{"formula": "SnC", "sg": "P3m1", "case": "P = 4.5 GPa", "xc": "PBE", "lattice parameter a [Å]": 3.554, "unit cell dimension c [Å]": 14.53, "density [g/cm³]": 6.829, "average nearest-neighbour interatomic distance [Å]": 2.176, "mean distance d_avg of the 4 nearest atoms from the Sn site [Å]": 2.177}
{"formula": "CaFeF4", "sg": "I4/mcm", "xc": "PBEsol", "lattice parameter a [Å]": 5.331, "unit cell dimension c [Å]": 10.61, "density [g/cm³]": 3.785, "average nearest-neighbour interatomic distance [Å]": 2.052}
{"formula": "MoRuSi", "sg": "F-43m", "xc": "r2SCAN", "average volume per atom [Å^3/atom]": 16.1}
{"formula": "Cd₄SnSeTe₄", "sg": "R3m", "xc": "PET-OMAD-S (machine-learned potential)", "compression modulus [GPa]": 51}
{"formula": "cubic perovskite SrHfO₃", "case": "[110] axis strained uniaxially by +1.6%", "xc": "GW (G0W0@PBEsol)", "theoretical electronic band gap [eV]": 5.38, "experiment": "unstrained SrHfO3 (cubic perovskite, Pm-3m): band gap 6.1 eV"}
{"formula": "SnPtS₄", "sg": "P3m1", "case": "[11-20] axis strained uniaxially by -1.6%", "xc": "PBE", "theoretical electronic band gap [eV]": 0.71}
{"formula": "GeSi5N8", "sg": "Pm", "case": "-1.6% biaxial strain in the (001) plane", "xc": "GFN1-xTB (tight binding)", "average volume per atom [Å^3/atom]": 11.3}
{"formula": "ordered BaZr₀.₅Ti₀.₅O₃", "sg": "P4/mmm", "case": "P = 8 GPa", "xc": "PBEsol", "remark": "doubtful", "electron effective mass m* [m₀]": 0.64}
{"formula": "ordered In₀.₅Al₀.₅P₀.₅Sb₀.₅", "sg": "P-4m2", "case": "[100] axis strained uniaxially by -1%", "xc": "SevenNet-l3i5 (machine-learned potential)", "strain energy [meV/atom]": 0.553, "uniaxial stress σ (positive in tension) [GPa]": -0.637}
{"formula": "Ga₃NAs₂", "sg": "P3m1", "case": "[0001] axis strained uniaxially by +0.5%", "xc": "PBE", "strain averaged over the two transverse directions [%]": -0.111}
{"formula": "CoAlO₃", "sg": "R-3", "case": "P = 3 GPa", "xc": "PBE", "electron effective mass m* [m₀]": 1.77}
{"formula": "GdGa2AlO6", "sg": "Cm", "xc": "PBEsol", "magnetization M [Bohr magnetons per atom]": 0.70}
{"formula": "Sn₂CGe", "sg": "P-4m2", "xc": "PBEsol", "remark": "without LO-TO splitting", "highest phonon wavenumber at q = 0 (without LO–TO splitting) [cm^-1]": 474}
{"formula": "MgAl₂TiO₆", "sg": "R-3", "xc": "revPBE", "average volume per atom [Å^3/atom]": 10.4}
{"formula": "Sr₂HfSnO₆", "sg": "I4/m", "case": "biaxial ε∥ = -1.5%, (001) plane", "xc": "HSE06@PBE", "theoretical electronic band gap [eV]": 6.21}
{"formula": "ordered Hf₀.₈Ti₀.₂O₂", "sg": "C2/m", "case": "using the Hf₄ZrO₁₀ cell parameters", "xc": "PBEsol", "theoretical lowest direct bandgap [eV]": 1.848}